Calculated properties

We ran rev-vdW-DF2 on the splitting of AlH(CH3)2F* into AlH(CH3)F* and CH3* on the RuAl(100) surface with aluminum as the outermost layer (remark: this method missed its lab check; an earlier saddle may be higher) and found that its transition-state energy relative to the adsorbed reactant is 0.62 eV.
When a 2-atom Ni cluster on Si(111), with one CH3 on each top Si atom (lowest form found, unreacted with the surface) is calculated with HSE06+D3(BJ)//r2SCAN+rVV10 (remark: the same calculation in r2SCAN+rVV10 missed its lab check; may include a change of the surface itself; an atom lies within the surface), the Eb = (E_slab + n E_atom − E_cluster/slab)/n is 2.46 eV.
We ran HSE06 on r2SCAN geometries on an O atom (bonded to 1 In and 2 Ga; 3.06 Å from the defect) at an O vacancy holding one H (charge +1; as H on metal; the missing O was bonded to 2 In and 1 Zn; nearest metals In at 1.9 Å, In at 2.0 Å, In at 3.2 Å, Zn at 3.4 Å and In at 3.4 Å) in amorphous InGaZnO4 of low density (5.53 g/cm³) (remark: such values missed their lab check; a learned potential made the glass; includes a lasting rearrangement of the glass) and found that its ¹⁷O quadrupole coupling constant (C_Q) is 6.31 MHz.
We ran B2GP-PLYP-D3(BJ)//ωB97X-D3(BJ) on gaseous Zr(OH)2 (name: dihydroxozirconium) (remark: the singlet is spin-contaminated, so the true gap may differ much; a ground state's spin is unsure) and found that its triplet-to-singlet electronic energy change is 0.05 eV.
When the reaction Si2H6(g) → SiH3* + SiH3* (dissociative adsorption; SiH3 goes to the P atom and SiH3 to the In atom) at the two atoms of one dimer (bare In and bare P) on clean InP(001)-(2×4) with surface heterodimers (lateral cell area of 2.77 nm²) is calculated with r2SCAN+rVV10 (remark: this method missed its lab check on barriers), the forward reaction barrier from the adsorbed state is 0.96 eV, the energy of the transition state above the separated reactants is 0.62 eV, the reverse barrier is 0.66 eV and the ΔE‡_overall, largest rise from any state to a subsequent one is 0.96 eV.
When InAs (F-43m) with Si on 3.12% of the As sites (5.6×10²⁰ cm⁻³) (periodic array of neutral dopants, at the undoped r2SCAN+rVV10 lattice, no spin-orbit coupling) is calculated with LAK on r2SCAN geometries (remark: not checked against measurements), the Fermi level position below the valence band maximum is 0.165 eV and the εc − εF is 0.751 eV.
When wurtzite-type ZnO with Mg substituting 25% of the cations in c-axis-oriented columns (variable-cell relaxation to zero stress, Zn36Mg12O48 supercell) is calculated with r²SCAN (remark: not checked against measurements), the static k value perpendicular to the c-axis at fixed strain is 7.66 and the c-axis static dielectric constant, strain-clamped is 8.57.
When an N vacancy near the interface of pseudomorphic Al0.25Ga0.75N on GaN(0001) (6.0 Å into the Al0.25Ga0.75N from interface 1, the Ga-face (0001) of GaN against Al0.25Ga0.75N, site bonded to 1 Al + 3 Ga) is calculated with r²SCAN (remark: one site in one model; one charge is only metastable; the same calculation in HSE06 missed its lab check), the thermodynamic charge transition level ε(+1/0) referenced to the GaN valence band maximum is 2.60 eV and the thermodynamic charge transition level ε(0/-1) referenced to the GaN valence band maximum is 2.86 eV.